First-principles data

* Pca21 ZrO2(110) on Fm-3m Ag(110): r2SCAN+rVV10 (remark: this method missed its lab check) bulk static dielectric constant of the film material along the film normal 24.4, bulk electronic dielectric constant of the film material normal to the interface 5.11
* W5Si3 on Si(111): r2SCAN with HSE06 band edges (remark: this method failed its lab check) Schottky barrier height for electrons 0.45 eV, Schottky barrier height for holes 0.67 eV